DFT results

[r2SCAN+rVV10] dicobalt hexacarbonyl tert-butylacetylene (CCTBA) on bare titanium (0001), coverage 0.84 per nm², intact (remark: partly dissociated, with a bond stretched by over 18%; may include a change of the slab's magnetic state; the slab's magnetism is unchecked; the slab's magnetism is probably much exaggerated; at best metastable, as a reacted form is lower in r2SCAN+rVV10): length of the shortest adsorbate-to-surface Co-Ti bond = 2.47 Å, length of the shortest adsorbate-to-surface C-Ti bond = 2.06 Å, length of the shortest adsorbate-to-surface O-Ti bond = 2.02 Å, largest change in Co-C bond length on adsorption = 1.031 Å, largest change in Co-Co bond length on adsorption = 0.347 Å, largest change in C-O bond length on adsorption = 0.257 Å
[r2SCAN on HSE06 geometries] aluminum nitride, W_Al, charge +1, spin 1, about C3v symmetry, nucleus: N with 3 Al at 1.90 to 1.92 Å and 1 W at 1.97 Å, 1.97 Å from the atom with the most spin, mean of 3 alike (remark: in a test radical the isotropic part was over 25% off the all-electron value): ¹⁴N isotropic hyperfine coupling constant = 0.60 MHz, axial part b of the ¹⁴N hyperfine interaction (A∥ = a_iso + 2b) = 1.47 MHz
[r2SCAN molecular dynamics] chlorinated monoclinic HfO2(-111), with 2.3 terminal Cl and 6.9 bridging Cl per nm², one impact of a neutral 50 eV Ar atom, incident along the normal, on a line that passes 0.48 Å from Cl 1.1 Å above the top and 1.72 Å from Hf 0.6 Å below the top, slab at 0 K, depths below the host's highest atom, negative above it (remark: one trajectory, not a mean): Ek(slab) after 39.7 fs = 31.62 eV, Ek(slab) after 92.7 fs = 16.53 eV, Ek(slab) after 131.1 fs = 15.10 eV, Ek(slab) after 165.2 fs = 17.87 eV, Ek(slab) after 201.2 fs = 15.54 eV, Ek(slab) after 241.3 fs = 15.95 eV
[r2SCAN meta-GGA] amorphous gallium zinc oxide with an atomic Ga:Zn ratio of 1:2, Zn atom (neighbours O at 1.98 and 2.10 Å; H at 1.56 Å; nearest metal Zn at 2.71 Å; 1.56 Å from the defect) at an O vacancy with one H 2.6 Å away (charge -1; as H on metal; the missing O was bonded to 4 Zn; the metals nearest to the vacant site are Zn at 1.5 Å, Zn at 1.6 Å, Zn at 1.8 Å, Zn at 2.1 Å and Zn at 3.5 Å) (remark: such values missed their lab check; a learned potential made the glass; metals trap two of the electrons, and in HSE06 such forms are almost never as stable as charge +1; the sign means little, as η is near 1): ⁶⁷Zn quadrupolar coupling constant C_Q = 31.6 MHz, η (EFG) = 0.97
[HSE06 hybrid DFT] In_i point defect near the interface of a-Al2O3 on a-InGaZn4O7, 4.5 Å into the amorphous Al2O3 from interface 2, bonded to 6 O at charge +3, bonded to 1 Al + 1 O at charge +1 (remark: one site in one model): integrated spin density in charge state +3 = 0.00 Bohr magnetons, d(In–O), shortest bond of the In atom, q = +3 = 2.099 Å, IAO-based partial atomic charge on In at total charge +3 = 1.34 e
[PBEsol on rescaled r2SCAN geometries] Mo [Im-3m], C-F pair (interstitial C and F off-centre on a vacant Mo site), 108-site supercell (remark: not checked against measurements; may include binding to the vacancy beside F; the interaction reaches far, so further shells and periodic images may matter): binding energy of the lowest-energy configuration found (positive = attractive) = 1.536 eV
[rev-vdW-DF2] dissociation of adsorbed CH2CHCH into CHCHCH* and H* on Si-terminated Mo5Si3(110) (remark: this method missed its lab check): activation barrier relative to the adsorbed reactant = 0.89 eV
[HISS] interstitial O in amorphous In2O3, at a site where it rests at charge 0 as a peroxide ion, with O bonded to In at 2.20 Å, In at 2.49 Å, In at 2.58 Å, In at 2.65 Å, and O bonded to In at 2.21 Å, In at 2.27 Å, In at 2.31 Å (remark: a learned potential made the glass; not checked against measurements, and a related check on crystals missed; a single hole may be bound too weakly; one site in one model; a lower form of another sort isn't counted): trap depth Ec − Et (0/-1) = 0.24 eV, trap depth Ec − Et (-1/-2) = 1.73 eV, trap level Et − Ev (0/-1) = 2.62 eV, trap level Et − Ev (-1/-2) = 1.13 eV